Simulation summary

Calculations on CaTl2I4 in C2/m with DFT-PBEsol yield an average volume per atom of 39.9 Å^3/atom.
Calculations on Cs2K2PSb3Zn4 in Cm, no. 8 with PET-MAD-S 1.6 (machine-learned potential) yield an average volume per atom of 31.6 Å^3/atom.
Calculations on Bi3Pu4Sb in Pm-3m, no. 221 with PET-OMat-S (machine-learned potential) yield an average volume per atom of 32.5 Å^3/atom.
With PET-OMat-S (machine-learned potential), we obtain for N2Zr3 in R3m, no. 160 an average volume per atom of 14.7 Å^3/atom.
With DFT-PBEsol, we obtain for AgCu2La8 in C2/m, no. 12 an average volume per atom of 28.6 Å^3/atom.
Calculations on Ca2FP in Pmmn, no. 59 with DFT-r2SCAN yield an average volume per atom of 21.3 Å^3/atom.
Calculations on AlCo2Cu4 in Cm, no. 8 with EAM (force field) yield an average volume per atom of 12.2 Å^3/atom.
Calculations on Fe5CoPdPt3 in Pmm2 with EAM (force field) yield an average volume per atom of 12.6 Å^3/atom.